Simulation summary

formula & space group & theory & minimum plasma energy over polarizations [eV] & middle principal plasma frequency normalised by the highest & solar-weighted absorptance of a planar surface [%] & visible light transmission (VLT) at 10 nm film thickness [%] & plasmonic figure of merit −ε′/ε″ at 633 nm & spectral reflectance at 633 nm [%] \\
\hline
SrHf$_{3}$S$_{6}$ & C2/m, #12 & r²SCAN+rVV10 & 1.10 & 1 & 62 & 91 & 0.00 & 9 \\